Computed values

crystal; symmetry; theory; magnetic moment per atom [μB/atom]
tetragonal CdBeGe2N4; I-4; r²SCAN; 0.0
La2GdSi2; P4/mbm; r²SCAN; 0.0